According to r²SCAN, a random solid solution of Al0.746Ni0.254 in Fm-3m has a mixing energy of -237.3 meV/atom, an interaction parameter of -1.252 eV per shared site, a net spin moment of 0.00 μB/atom, a density of 4.20 g/cm³ and a volume above Vegard's law of -3.8 %. At the r2SCAN+rVV10 level, YScC in P21/m shows a layer net moment of 0.11 μB per formula unit, a layer thickness between outermost nuclei of 2.80 Å, a layer spacing in the crystal of 5.88 Å and a shortest contact between layers of 3.79 Å. At the r2SCAN+rVV10 level, LaCuTeSe(011) surface in P21/c (Cu-terminated, with Te beneath) shows a surface energy of 0.67 J/m². At the HSE06 level, a H interstitial defect in CsBF4 in Pnma shows a transition level above valence band (+1/-1) of 6.42 eV and a transition level below conduction band (+1/-1) of 3.62 eV.